Calculated properties

We ran r²SCAN on Cd4 Mg1 Te5 in #82 and found that its crystal density is 5.284 g/cm^3, its mean NN distance is 2.818 Å, its cell parameter a is 10.34 Å, its c-axis lattice parameter is 6.539 Å and its average Te-site bond length (4 nearest neighbors) is 2.831 Å.

We ran r²SCAN on Mg4 S1 Se3 in #8 and found that its crystal density is 2.999 g/cm^3, its mean NN distance is 2.516 Å, its cell parameter a is 15.26 Å, its b lattice parameter is 4.174 Å, its c-axis lattice parameter is 7.226 Å and its conventional unit-cell parameter β is 118.2 deg.

When CaPd3B in P4mm is calculated with r²SCAN, the crystal density is 7.897 g/cm^3, the mean NN distance is 2.267 Å, the cell parameter a is 4.027 Å, the c-axis lattice parameter is 4.800 Å and the average Pd-site bond length (first coordination sphere) is 2.141 Å.

When Pb1 Se1 Sn2 Te2 in #5 is calculated with r²SCAN (remark: doubtful: the cells may differ in a second way, such as a distortion that only some of them made, so their differences needn't come from the stated change), the crystal density is 6.719 g/cm^3, the mean NN distance is 2.969 Å, the mean Te–neighbor distance (6 nearest neighbors) is 3.218 Å and the mean Se–neighbor distance (6 nearest neighbors) is 3.128 Å.

When Ca3 S1 Se2 in #71 is calculated with r²SCAN, the crystal density is 3.419 g/cm^3, the mean NN distance is 2.903 Å, the cell parameter a is 4.137 Å, the b lattice parameter is 5.862 Å, the c-axis lattice parameter is 12.43 Å and the average Ca-site bond length (6 nearest neighbors) is 2.929 Å.

We ran r²SCAN on Rh4Sn3Pb5 in P-43m and found that its crystal density is 10.81 g/cm^3, its mean NN distance is 2.796 Å, its cell parameter a is 6.520 Å, its mean Sn–neighbor distance (4 nearest neighbors) is 2.797 Å and its mean Pb–neighbor distance (4 nearest neighbors) is 2.840 Å.

When Br1 Ca1 I3 Sr1 in #12 is calculated with r2SCAN+D3(BJ), the crystal density is 3.920 g/cm^3, the mean NN distance is 3.051 Å, the cell parameter a is 13.83 Å, the b lattice parameter is 9.125 Å, the c-axis lattice parameter is 10.42 Å and the conventional unit-cell parameter β is 130.7 deg.

We ran r²SCAN on PbCdSn2S4 in P2/m and found that its crystal density is 5.919 g/cm^3, its mean NN distance is 2.852 Å, its cell parameter a is 7.049 Å, its b lattice parameter is 4.078 Å, its c-axis lattice parameter is 7.092 Å and its conventional unit-cell parameter β is 109.4 deg.

We ran r²SCAN on C2 Nb1 Si1 Ti2 in #186 and found that its crystal density is 5.431 g/cm^3, its mean NN distance is 2.232 Å, its cell parameter a is 3.086 Å, its c-axis lattice parameter is 17.85 Å and its average Nb-site bond length (3 nearest neighbors) is 2.172 Å.

When Rb2TaNbS6 in Imm2 is calculated with GGA-PBEsol (remark: doubtful: the cells may differ in a second way, such as a distortion that only some of them made, so their differences needn't come from the stated change), the crystal density is 4.073 g/cm^3, the mean NN distance is 2.470 Å, the mean Nb–neighbor distance (4 nearest neighbors) is 2.343 Å and the mean Ta–neighbor distance (4 nearest neighbors) is 2.272 Å.

When Cs1 F6 Tl1 Zr1 in #149 is calculated with GGA-PBEsol, the crystal density is 4.213 g/cm^3, the mean NN distance is 2.210 Å, the cell parameter a is 6.570 Å and the average Tl-site bond length (6 nearest neighbors) is 2.734 Å.

We ran GGA-PBEsol on Ga1 Hf1 Mn1 in #107 and found that its crystal density is 11.15 g/cm^3, its mean NN distance is 2.623 Å, its cell parameter a is 3.198 Å, its c-axis lattice parameter is 8.827 Å and its average Hf-site bond length (14 nearest neighbors) is 2.894 Å.

When Bi1 Ca4 I1 Se2 in #139 is calculated with r²SCAN, the crystal density is 4.481 g/cm^3, the mean NN distance is 3.074 Å, the cell parameter a is 6.212 Å, the c-axis lattice parameter is 12.56 Å and the average Se-site bond length (6 nearest neighbors) is 3.119 Å.

We ran rVV10 on Ga2 Pt1 S4 in #12 and found that its crystal density is 5.108 g/cm^3, its mean NN distance is 2.370 Å, its cell parameter a is 6.458 Å, its b lattice parameter is 3.843 Å, its c-axis lattice parameter is 12.14 Å and its conventional unit-cell parameter β is 93.07 deg.

When Al4 Ru1 in #187 is calculated with r²SCAN, the crystal density is 4.558 g/cm^3, the mean NN distance is 2.672 Å, the cell parameter a is 2.865 Å, the c-axis lattice parameter is 21.42 Å and the average Ru-site bond length (12 nearest neighbors) is 2.699 Å.

When WNiGa in P-62m is calculated with r²SCAN, the crystal density is 12.95 g/cm^3, the mean NN distance is 2.425 Å, the cell parameter a is 6.176 Å, the c-axis lattice parameter is 3.637 Å and the average W-site bond length (11 nearest neighbors) is 2.725 Å.